According to HSE06, intrinsic part, bands filled at 300 K, HfMoZn4 (F-43m) has a HSE06 SHC of -83 ħ/e S/cm and a SHC for spin along the spin-current direction (HSE06) of 0 ħ/e S/cm.
At the r2SCAN+rVV10 level, the K3SbO4 (1 0 -1) surface (P2/c) shows a γ_surf of 0.46 J/m².
According to r2SCAN+rVV10, Mg2CdSeS2 (Cmc21) has an aa component of the lattice thermal conductivity tensor at 300 K (BTE with r2SCAN force constants) of 5.55 W m⁻¹ K⁻¹, a lattice thermal cond. κ_latt ∥ b (T = 300 K, r2SCAN, Boltzmann eq.) of 6.27 W m⁻¹ K⁻¹, a κL along c at 300 K (r2SCAN-BTE) of 7.46 W m⁻¹ K⁻¹, a r2SCAN BTE mean free path Λ50 at 50% thermal conductivity accumulation at 300 K of 137.5 nm, a directionally averaged lattice thermal conductivity κl at 300 K for a monoisotopic composition (Peierls–Boltzmann equation, r2SCAN) of 6.58 W m⁻¹ K⁻¹ and a four-phonon scattering fraction for heat-carrying modes at 300 K from the Boltzmann transport equation with r2SCAN of 13.6 %.
According to r2SCAN+rVV10, the Li4HgBi3 (1 0 4) surface (P4/mmm) has a γ_surf of 0.53 J/m².
According to HSE06, Er2Sn2O7 (Fd-3m) (remark: 4f levels left out) has a calculated Eg (direct) of 4.51 eV.
At the r2SCAN level, the (210) surface of Co2GeAs (P21/c) (no spin) shows a γ_surf of 1.59 J/m².
According to r2SCAN, L12 Mn3Ir (Pm-3m) has a calculated electronic band gap of 0.00 eV. In experiments on it, the band gap is 0 eV (L12 (AuCu3 type), metallic, no gap).
At the r2SCAN level, Ba4MgSi2N6 (Fddd) shows a magnetization M of 0.00 Bohr magnetons per atom.
At the r2SCAN level, Ti5Ru3 (P4/mmm) shows a modulus of rigidity (G) of 96 GPa and an E of 247 GPa.
According to LDA, Sr2Rh12Si7 (P-6) (compare: mixture) has a volume in the local-density approximation of 14.50 Å3/atom and a LDA formation energy of -0.878 eV per atom.
According to r2SCAN, AgZn7 (Fm-3m) has a modulus of rigidity (G) of 8 GPa and an E of 22 GPa.
According to r2SCAN+rVV10, AgNb2Se4 (P3m1) has a modulus of rigidity (G) of 26 GPa and an E of 68 GPa.
At the phonons alone in r2SCAN, at 300 K level, Nb13Pd3 (R-3m) (spin-orbit: if heavy) shows a r2SCAN electron-phonon resistivity at 300 K, SOC-corrected where applicable of 35.35 μΩ·cm and an electron MFP at 300 K (r²SCAN, incl. SOC correction if any) of 3.5 nm.
According to r2SCAN, BaMn2As2 (barium manganese arsenide) (P-3m1) has a magnetization M of 0.00 Bohr magnetons per atom.
At the HSE06 level, roterbärite (BiCuPdSe3) shows an a-axis lattice thermal conductivity at 300 K (BTE, HSE06) of 1.11 W m⁻¹ K⁻¹, a lattice thermal conductivity along the b axis at 300 K from the Boltzmann transport equation with HSE06 of 2.18 W m⁻¹ K⁻¹, a HSE06 lattice thermal conductivity κ_lat in the c direction at 300 K from the phonon Boltzmann equation of 1.24 W m⁻¹ K⁻¹, a phonon MFP at 50% of cumulative κL at 300 K from the HSE06 Boltzmann transport equation of 62.0 nm, a direction-averaged LTC in the isotopically pure limit at 300 K (phonon BTE at the HSE06 level) of 1.52 W m⁻¹ K⁻¹ and a relative weight of the four-phonon channel in the scattering of phonons that carry heat, from HSE06-based Boltzmann transport at 300 K of 9.6 %.
According to r2SCAN, La2Ni2Ag (Cmmm) has a superconducting gap variation across the Fermi surface (r2SCAN, SOC-corrected where applicable) of 48 %, an intrinsic London penetration depth from r²SCAN, with any correction for spin-orbit coupling of 62 nm, a r2SCAN superconducting coherence length in the clean limit, including any spin-orbit correction of 233 nm, a product λ⟨ω²⟩ of EPC constant and mean square phonon frequency in r2SCAN, with any SOC correction of 71 meV² and an ωln of 9.2 meV.
According to HSE06+D3, Cu2BeSiTe4 (I-42m) has a calculated Eg (direct) of 1.16 eV, a calculated energy gap including spin-orbit interaction of 0.69 eV, a ρ of 5.85 g/cc and a ΔE vs. competing phases of 17 meV per atom.
At the r2SCAN level, Ag2CuSbS4 (I-4) (temperature: 300) shows a r2SCAN-BTE phonon thermal conductivity at 300 K, maximised over all directions of 0.61 W m⁻¹ K⁻¹, a directionally averaged lattice thermal conductivity κl at 300 K for a monoisotopic composition (Peierls–Boltzmann equation, r2SCAN) of 0.59 W m⁻¹ K⁻¹, a four-phonon scattering fraction for heat-carrying modes at 300 K from the Boltzmann transport equation with r2SCAN of 36.0 %, a r2SCAN BTE mean free path Λ50 at 50% thermal conductivity accumulation at 300 K of 9.4 nm, an aa component of the lattice thermal conductivity tensor at 300 K (BTE with r2SCAN force constants) of 0.61 W m⁻¹ K⁻¹ and a lattice thermal cond. κ_latt ∥ b (T = 300 K, r2SCAN, Boltzmann eq.) of 0.61 W m⁻¹ K⁻¹.
At the derived from AMSET without the carriers' screening of phonons (r2SCAN's bands fitted to HSE06's, with spin-orbit coupling), and from the phonons' Boltzmann equation (r2SCAN+rVV10) level, Nb2Pd3Se8 (Pbam) shows a p-type zT_max at 600 K with κ_lat extrapolated from 300 K of 0.234.
At the DD-r2SCANH with spin-orbit coupling level, Ti2SnO6 (P-31m) shows a DD-r²SCANH Eg(min. direct) − Eg(fundamental) of 0.48 eV.
At the r2SCAN+rVV10 level, Sr2CdBr6 (P-3) shows a modulus of rigidity (G) of 14 GPa and an E of 37 GPa.
According to r2SCAN+rVV10, the V-phase Sc2AlSi2 (2 2 1) surface has a γ_surf of 1.63 J/m².
At the r2SCAN+rVV10 level, Ag2BeGeTe4 (I-4) shows a ρ of 5.94 g/cc, a ΔE vs. competing phases of 1 meV per atom and a cohesive energy (E_coh) of 3.20 eV per atom.
At the rev-vdW-DF2 level, Cs5ReO6 (C2/m) shows a calculated Eg (direct) of 2.36 eV.
According to r2SCAN+rVV10, RbSbF6 (rubidium hexafluoroantimonate) (R-3) has a ρ of 4.35 g/cc, a ΔE vs. competing phases of -271 meV per atom and a cohesive energy (E_coh) of 3.95 eV per atom.
According to r2SCAN+rVV10, ScInSn (Cmcm) has a calculated electronic band gap of 0.00 eV.
According to r2SCAN, the (103) surface of Sm2TlH2 (I4/mmm) has an E_vac − EF of 3.34 eV.
At the r2SCAN level, Th5Rh2 (C2/c) shows a ρ(300 K) of 133.3 μΩ·cm.
According to r2SCAN+rVV10, a (1 0 2)-oriented surface of MoGe2 (molybdenum digermanide) (Pnma) has an E_vac − EF of 4.52 eV.
According to r2SCAN, Rh3CdB (Pm-3m) has a heat of formation of -0.23 eV per atom.
At the r2SCANh level, Ba4Ti3O10 (Fmm2) shows an ε_inf of 4.70, a lowest zone-center optical phonon frequency of 65 cm^-1 and a maximum zone-center phonon frequency with LO-TO splitting of 689 cm^-1.
According to r2SCAN, Y6Tl2N (Fm-3m) has a volume of 25.4 Å3/atom.